First-principles data

optB88-vdW//rev-vdW-DF2 gives loss of one H atom from adsorbed CH₃CH(CH₃)NCHCH₃ to the surface, forming CH₃CH(CH₃)NCCH₃* and H*, on Al-terminated CuAl₂(001) (θ phase) (remark: the same calculation in rev-vdW-DF2 missed its lab check) a reaction barrier measured from the adsorbed reactant of 1.08 eV and an E_TS − E(gas-phase reactant) of -1.17 eV.
CCSD(T)//ωB97X-D3(BJ) gives the gas-phase dissociative electron attachment e⁻ + ZrCl3(NHMe) → ZrCl3 + NHMe⁻ (remark: not checked against measurements) a thermochemical threshold at 0 K of 3.67 eV.